First-principles data

Ge3Si3C2 (#160)
functional: DFT-PBEsol
formation energy: 0.44 eV per atom

Fe2MnPd (#65)
functional: DFT-HSE06
remark: not the ground state; doubtful
formation energy: -0.09 eV per atom

TiTaCu2 (#10)
functional: DFT-r2SCAN
remark: doubtful: it includes the strain energy of another functional's geometry
formation energy: 0.23 eV per atom

TaPdRhAl (#139)
functional: optB88-vdW
formation energy: -0.69 eV per atom

Ti4Ru3Al (#47)
functional: r2SCAN+D3(BJ)-ATM+SOC
formation energy: -0.70 eV per atom

La2Au4Zn2GaSn (#21)
functional: DFT-HSE06
formation energy: -0.64 eV per atom

Mg2NbZn3 (#123)
functional: BEEF-vdW
formation energy: -0.04 eV per atom

ScGeIO6 (P312)
functional: DFT-r2SCAN
formation energy: -1.38 eV per atom

In3GaS4 (#160)
functional: rVV10
formation energy: -0.63 eV per atom

NbPt (P4/mmm)
functional: r2SCAN-L
formation energy: -0.63 eV per atom

CdMgPt2Al (#119)
functional: DFT (LDA)
formation energy: -0.54 eV per atom

NiGeF6 (#148)
functional: DFT-HSE06
remark: doubtful: it includes the strain energy of another functional's geometry
formation energy: -2.54 eV per atom

SrVNiAs2 (#119)
functional: DFT-HSE06
remark: doubtful: it includes the strain energy of another functional's geometry
formation energy: -0.88 eV per atom

YCoH6 (#166)
functional: GAM
formation energy: 0.00 eV per atom

CdZn3S2Te2 (Pm)
functional: DFT-PBEsol
formation energy: -0.53 eV per atom

Ba4O3 (#215)
functional: DFT (LDA)
formation energy: -2.31 eV per atom

AgPtCu (#129)
functional: DFT-HSE06
formation energy: -0.10 eV per atom

AuCuSn (#44)
functional: vdW-DF3-opt2
remark: doubtful: it includes the strain energy of another functional's geometry
formation energy: 0.01 eV per atom

CdHgSSe (#160)
functional: mBEEF
remark: doubtful: it includes the strain energy of another functional's geometry
formation energy: -0.44 eV per atom

HgZn3Se2Te2 (#8)
functional: DFT (LDA)
formation energy: -0.29 eV per atom

SrBi2S4 (Cmcm)
functional: PET-OMat-S (machine-learned potential)
formation energy: -0.86 eV per atom

LaRhPdAu (#47)
functional: TPSS
formation energy: -0.61 eV per atom

Zr4AgCu (I422)
functional: DFT-r2SCAN
formation energy: -0.04 eV per atom

ZrRuN (#129)
functional: SCAN
formation energy: -1.17 eV per atom

BaSrS2O8 (#148)
functional: r2SCAN+D3(BJ)
formation energy: -2.46 eV per atom

lanthanum niobate (#13)
functional: DFT-r2SCAN
formation energy: -3.42 eV per atom

YNbSn (P4/nmm)
functional: LAK
remark: doubtful: it includes the strain energy of another functional's geometry
formation energy: -0.45 eV per atom

In5Ga2Sb7 (R3m)
functional: DFT (LDA)
remark: doubtful: it includes the strain energy of another functional's geometry
formation energy: -0.08 eV per atom

Hg7S2Se2Te3 (#12)
functional: optB88-vdW
remark: doubtful: it includes the strain energy of another functional's geometry
formation energy: -0.03 eV per atom

ZnSb2 (Pna21)
functional: DFT-PBEsol
formation energy: 0.02 eV per atom

Ir2Co5NiGe4 (#42)
functional: SevenNet-0 (machine-learned potential)
formation energy: -0.18 eV per atom

SrEuPt2Ge6 (#38)
functional: DFT-PBEsol
formation energy: -0.70 eV per atom